DFT results

At the RPA, on RPBE's structures level, the (001) surface plane of Zr2Zn3 in I4/mmm, No. 139 (sites: 1) shows an adsorption energy ΔE_ads of H at the random-phase approximation (RPA) level of -0.17 eV, an E_ads^RPA(OH) of -0.36 eV and an adsorption energy difference (H minus OH) in the random phase approximation of 0.19 eV.